[HSE06] LaHfCu2 (P4/mmm) (remark: without LO-TO splitting): top optical phonon = 157 cm⁻¹
[r2SCAN] TlIO3 (thallium iodate) (R3m, rhombohedral) (remark: without LO-TO splitting): top optical phonon = 748 cm⁻¹
[LDA] L12 Rh3V (remark: without LO-TO splitting): top optical phonon = 240 cm⁻¹
[PBEsol] PdMoTiHf (P4mm, tetragonal) (remark: without LO-TO splitting): top optical phonon = 278 cm⁻¹